First-principles data

Within r²SCAN, ordered Hf0.75Zr0.25Fe (space group P4/mmm) is found to have a volume of 15.4 Å³/atom.

Within HSE06, a neutral Si vacancy (site 1 of 2) in SrSi2 (space group R-3m) (24-atom cell) is found to have an average DOS within approximately ±0.4 eV of the Fermi level of 0.191 states/eV per atom.

Within LDA, Cu2GeTe3 (space group Cm) is found to have a volume of 25.9 Å³/atom.

Within rVV10, Cl replacing S (site 1 of 4) in TiMo3S4Se4 (space group P3m1) (1 in 16) is found to have a ΔE_sub of 0.88 eV.

Within GFN1-xTB (tight binding), Sb replacing Ge (site 5 of 6) in Ge6C (space group C2/m) (1 in 24) is found to have an average DOS within approximately ±0.4 eV of the Fermi level of 0.196 states/eV per atom.

Within HSE06+D3, Bi2Sb2SeTe5 (space group P2/m) is found to have a volume of 32.4 Å³/atom.

A neutral missing Te atom (site 3 of 7) in Cd6HgTe7 (space group R3m) (42-atom cell, from the pure elements) was studied in LDA (remark: doubtful: it includes the strain energy of another functional's geometry), where its defect formation energy equals 3.22 eV.

Within mBJ, Na3BaSr2AsSb2 (space group Amm2) is found to have an electron effective mass m* of 0.42 m_0.

The (110) surface of BaScAuTe3 (space group Cmcm) (4.2 Å film) was studied in LDA (remark: doubtful: it includes the strain energy of another functional's geometry), where its surface energy per unit area equals 0.68 J m-2.

Within TM, the (100) surface of SrMg2Zn2 (space group I4/mmm) (13.3 Å film) is found to have an average DOS within approximately ±0.2 eV of the Fermi level of 0.647 states/eV per atom.

a VAlO3(100) slab (space group P21/m) (9.8 Å film) was studied in r2SCAN+D3(BJ) (remark: not the ground state), where its EA equals 4.10 eV.

a MgSc3Ru2(110) slab (space group P4/mmm) (4.5 Å film) was studied in vdW-DF2, where its work function equals 3.33 eV.

Ga replacing Cd (next to 3 S and 1 Se) in Cd2Zn3SSe4 (space group R3m) (1 in 8) was studied in SOGGA (remark: doubtful), where its ΔE_sub equals 0.86 eV.

Pb replacing In in In2HfSiO7 (space group Cm) (1 in 6) was studied in HSE12, where its computed maximum gap around the Fermi energy equals 1.987 eV, its computed E_gap (HOMO-LUMO) equals 1.502 eV, its total spin magnetic moment of the cell equals 1 μ_B and its maximum atom-resolved spin moment equals 0.266 μ_B.

Ag2SiSTe2 (space group Cmc21) was studied in MS-B86bl, where its formation energy from the elements equals -0.09 eV/atom.

Within r2SCAN+SOC, Sr replacing Ba (6-fold site) in Ba8AuN2 (space group C2/m) (12.5% Sr) is found to have an average DOS within approximately ±0.4 eV of the Fermi level of 0.811 states/eV per atom.

Within PBEsol+DMFT, the (10-10) surface of Sc2Mn3Ge (space group P63/mmc) (4.2 Å film) is found to have a max. long-lived d moment (PM state) of 3.425 μ_B and a max. d-shell μ_inst of 3.578 μ_B.

Within HISS, Ca5InSi2 (space group Fmmm) is found to have an average DOS within approximately ±0.4 eV of the Fermi level of 0.447 states/eV per atom.

Pt2PdSi4 (space group R-3m) was studied in PBEsol (remark: without LO-TO splitting), where its highest-frequency Γ mode without LO–TO splitting equals 357 1/cm.

Cr replacing Si in zirconium silicate (space group I41/amd) (1 in 8) was studied in r²SCAN (remark: doubtful), where its maximum atom-resolved spin moment equals 1.556 μ_B.

Within GAM, a Ca4BiTe2Br(100) slab (space group I4/mmm) (15.7 Å film) (remark: doubtful: it includes the strain energy of another functional's geometry) is found to have a surface energy per unit area of 0.24 J m-2.

a Ti3Cu2(110) slab (space group I4/mmm) (4.3 Å film) was studied in HISS (remark: doubtful: it includes the strain energy of another functional's geometry), where its surface energy per unit area equals 1.86 J m-2.

Within rVV10, a neutral Se vacancy (site 5 of 5) in TiPt3S3Se5 (space group Cm) (24-atom cell) is found to have an average DOS within approximately ±0.4 eV of the Fermi level of 0.343 states/eV per atom.

Within r2SCAN+D4+SOC, a Li2CaAg2P2(10-11) slab (space group R-3m) (7.3 Å film) is found to have an ionization potential of 3.42 eV.